Simulation summary

Formula; Space group; System; Functional; Remark; Result
Ti₄C₃; R3m, No. 160; uniaxially strained by +2% along [0001]; MACE-MPA-0 (machine-learned potential); -; "E_strain 3.616 meV per atom; uniaxial tensile stress (negative in compression) 4.815 GPa"
B1 chromium mononitride; -; uniaxially strained by -2% along [111]; SevenNet-0 (machine-learned potential); not the ground state; "E_strain -0.913 meV per atom; uniaxial tensile stress (negative in compression) 1.533 GPa"
tantala (Ta₂O₅); Pmmn, No. 59; biaxial ε∥ = -1.5%, (001) plane; PBE; -; "E_strain 10.13 meV per atom; direction-averaged in-plane stress σip (positive for tension) -7.163 GPa"
TiZrHfN₃; P3m1, No. 156; uniaxially strained by +2.4% along [112̄0]; PET-OMat-S (machine-learned potential); -; "E_strain 6.394 meV per atom; uniaxial tensile stress (negative in compression) 7.586 GPa"
barium nickel tungstate (Ba₂NiWO₆); Fm3̄m, No. 225; sheared by +4.5% between the [110] and [001] axes; MACE-MPA-0 (machine-learned potential); -; "E_strain 7.184 meV per atom; shear stress 3.713 GPa"
ordered Cd₀.₂₅Hg₀.₂₅Zn₀.₅Te; I4̄, No. 82; uniaxially strained by +2.25% along [110]; PET-OMat-S (machine-learned potential); -; "E_strain 2.517 meV per atom; uniaxial tensile stress (negative in compression) 1.059 GPa"
Co₅Fe₃; Pmm2, No. 25; biaxial ε∥ = -1.6%, (010) plane; PET-OMat-S (machine-learned potential); -; "E_strain 13.76 meV per atom; direction-averaged in-plane stress σip (positive for tension) -14.10 GPa"
RbAlO2; Fd-3m; +1.6% biaxial strain in the (111) plane; PBE; -; "E_strain 5.237 meV per atom; direction-averaged in-plane stress σip (positive for tension) 3.232 GPa"
germanium monoselenide (GeSe); -; 2D form, strained -3% along both in-plane axes; PET-OMat-S (machine-learned potential); doubtful: it relaxed to a cell whose proportions differ from the given one's by over 8%; "E_strain 13.56 meV per atom; avg. in-plane σ2D (tension > 0) -1.866 N/m"
ordered InTe₀.₅Se₀.₅; -; 2D form, strained +2.25% along both in-plane axes; PBE; -; "E_strain 7.318 meV per atom; avg. in-plane σ2D (tension > 0) 1.196 N/m"
Ni₃PtSiGe₃; Pm, No. 6; sheared by +3% between the [100] and [010] axes; MACE-MPA-0 (machine-learned potential); -; "E_strain 3.408 meV per atom; shear stress 2.566 GPa"
In4Ga3AlN8; P3m1; -1.5% biaxial strain in the (11-20) plane, other dimensions held; GFN1-xTB (tight binding); -; "E_strain 4.521 meV per atom; direction-averaged in-plane stress σip (positive for tension) -3.337 GPa"
Ti₃Lu₄O₁₂; R3̄, No. 148; -3% (0001) biaxial strain, out-of-plane dimension fixed; PBEsol; -; "E_strain 36.27 meV per atom; direction-averaged in-plane stress σip (positive for tension) -18.15 GPa"
BaCaTiO4; I4mm; -0.8% biaxial strain in the (100) plane; PBEsol; -; "E_strain 1.462 meV per atom; direction-averaged in-plane stress σip (positive for tension) -1.914 GPa"
TaNbO5; Cm; -1.5% biaxial strain in the (001) plane; PET-MAD-S 1.6 (machine-learned potential); -; "E_strain 4.221 meV per atom; direction-averaged in-plane stress σip (positive for tension) -2.522 GPa"
Co4B3; C2/c; +1% uniaxial strain along [100], other dimensions held; PET-OMat-S (machine-learned potential); -; "E_strain 1.206 meV per atom; uniaxial tensile stress (negative in compression) 4.621 GPa"